Within PBE, AlFeSc2O6 (P4/mmm) (at 12 GPa) is found to have a lattice parameter a of 3.594 Å, a lattice constant c of 7.256 Å, a D_calc of 4.761 g/cc, a mean NN distance of 1.947 Å and a mean distance d_avg of the 12 nearest atoms from the Sc site of 2.549 Å.

Bi5Pb (P-62m) (at 6 GPa) was studied in optB88-vdW, where its volume equals 30.2 Å³ per atom.

Within MACE-MPA-0 (machine-learned potential), NiCu2 (Fm-3m) is found to have a volume of 14.1 Å³ per atom.

GaPN2O (Cm) (+3% biaxial strain in the (001) plane) was studied in PBEsol, where its energy difference ΔE with respect to the unstrained lattice equals 20.57 meV per atom and its average in-plane normal stress (+ tensile, − compressive) equals 9.080 GPa.

Within PBEsol, SnBi2Te4 (I-4m2) is found to have an E_form of -0.11 eV per atom. Experimentally, SnBi2Te4 (R-3m) has a formation enthalpy of -0.2524 eV/atom (298 K, EMF).

Within r2SCAN, GaAlN2 (R3m) is found to have a calculated smallest direct gap of 3.196 eV.

Within HSE06@PBE, Al2GaInN4 (Pm) (+3% shear strain between [001] and [010]) is found to have a calculated smallest direct gap of 2.717 eV.

Within HSE06@PBE, SrSe (Fm-3m) (+3.6% shear strain between [001] and [110]) is found to have a calculated E_gap of 2.93 eV. Measurements on unstrained SrSe (NaCl type, Fm-3m) find an optical gap of 3.73 eV (300 K, absorption edge).

Cu3AgCo4 (I4/mmm) was studied in SevenNet-l3i5 (machine-learned potential), where its bulk modulus K equals 179 GPa.

Within PBE, Sc3GdO6 (Cm) is found to have a D_calc of 4.481 g/cc, a mean NN distance of 2.036 Å, a lattice parameter a of 13.54 Å, a b lattice parameter of 3.414 Å, a lattice constant c of 6.395 Å and a β (conventional cell) of 103.3 degrees.

ZnAu3 (Pm-3m) was studied in PBEsol (remark: without LO-TO splitting), where its maximum zone-center phonon frequency (no LO-TO splitting) equals 153 cm^-1.

In4YN5 (R-3m) was studied in PET-MAD-S 1.6 (machine-learned potential), where its E_form equals -0.37 eV per atom.